DFT results

- amorphous InGaZnO<sub>4</sub> quenched at 270 K/ps, O atom (neighbours Ga at 1.82 Å (which has 4 O), Ga at 1.86 Å (4 O), Zn at 1.98 Å (5 O); 3.28 Å from the defect) at an O vacancy (charge 0; the missing O was bonded to 2 In and 2 Zn; nearest metals In at 1.4 Å, Zn at 2.0 Å, Zn at 2.0 Å, Zn at 3.3 Å and Ga at 3.3 Å): r2SCAN ΔSCF (remark: not checked against measurements; a learned potential made the glass; the structure isn't a minimum in HSE06; includes a lasting rearrangement of the glass) O 1s core-level shift (CLS) from the mean O binding energy in the pristine film 0.05 eV
- α-cristobalite SiO<sub>2</sub>(101) with 4.9 Q³ silanols/nm², O atom (in C7H19HfN2O; bonded to C and Hf; accepting an H bond from O) of the adsorbed product of the step O-Hf(NEtMe)3* + MeOH → O-Hf(NEtMe)2(OMe)* + HNEtMe (earlier: Hf(NEtMe)4 binds at O-H and loses NEtMe as HNEtMe), coverage 0.61 per nm²: HSE06 ΔSCF on r2SCAN+rVV10 geometries (remark: not checked against measurements; the product may have lower forms) O 1s XPS chemical shift referenced to gaseous methanol (O bonded to H and C) -2.32 eV